Simulation summary

Q: What does DFT (PBEsol) give for MgAg<sub>4</sub>Al<sub>2</sub> (R-3m, No. 166)?
A: The lowest optical phonon at the zone centre (negative if imaginary) is 46.89 cm⁻¹.

Q: What does DFT (PBEsol) give for Au<sub>4</sub>ZnGe (Fddd, No. 70)?
A: The lowest optical phonon at the zone centre (negative if imaginary) is 25.32 cm⁻¹.

Task: estimate the DFT (LDA) result for Ir2In3 (P-3m1).
Answer: lowest optical phonon at the zone centre (negative if imaginary) 91.34 cm⁻¹

Task: estimate the SevenNet-l3i5 (machine-learned potential) result for AuIn<sub>2</sub>SnBi (P3m1, No. 156).
Answer: lowest optical phonon at the zone centre (negative if imaginary) 19.25 cm⁻¹

Task: estimate the DFT (PBEsol) result for Hf2Co3Si4 (P21/c).
Answer: lowest optical phonon at the zone centre (negative if imaginary) 96.49 cm⁻¹

Q: What does DFT (PBEsol) give for Ta6Nb5 (C2/m)?
A: The lowest optical phonon at the zone centre (negative if imaginary) is 85.69 cm⁻¹.

Q: What does DFT (PBEsol) give for Hf<sub>4</sub>C<sub>2</sub>SbAs (P-6m2, No. 187)?
A: The lowest optical phonon at the zone centre (negative if imaginary) is 67.75 cm⁻¹.

Q: What does PET-OMat-S (machine-learned potential) give for Sc5GeS4 (I4/m)?
A: The lowest optical phonon at the zone centre (negative if imaginary) is 115.2 cm⁻¹.

Q: What does DFT (PBEsol) give for LaNiCu<sub>2</sub> (P-1, No. 2)?
A: The lowest optical phonon at the zone centre (negative if imaginary) is 67.79 cm⁻¹.

Task: estimate the DFT (PBEsol) result for Y5SiSe4 (I4/m).
Answer: lowest optical phonon at the zone centre (negative if imaginary) 81.23 cm⁻¹

Task: estimate the SevenNet-l3i5 (machine-learned potential) result for Cs<sub>2</sub>ReFBr<sub>5</sub> (I4mm, No. 107) (remark: not the ground state).
Answer: lowest optical phonon at the zone centre (negative if imaginary) -30.00 cm⁻¹

Task: estimate the DFT (PBEsol) result for TlNbOF<sub>4</sub> (C2, No. 5).
Answer: lowest optical phonon at the zone centre (negative if imaginary) 21.22 cm⁻¹

Q: What does Stillinger-Weber (force field) give for HgZn<sub>2</sub>S<sub>2</sub>Se (P3m1, No. 156)?
A: The lowest optical phonon at the zone centre (negative if imaginary) is 60.07 cm⁻¹.

Q: What does MACE-MPA-0 (machine-learned potential) give for Ga<sub>4</sub>AlAs<sub>5</sub> (Imm2, No. 44)?
A: The lowest optical phonon at the zone centre (negative if imaginary) is 58.25 cm⁻¹.

Task: estimate the rVV10 result for Hf<sub>2</sub>ZrS<sub>4</sub>Te<sub>2</sub> (C2/m, No. 12).
Answer: lowest optical phonon at the zone centre (negative if imaginary) 50.20 cm⁻¹

Task: estimate the SevenNet-0+D3(BJ) (machine-learned potential) result for BaBi2O4 (R-3m).
Answer: lowest optical phonon at the zone centre (negative if imaginary) 37.27 cm⁻¹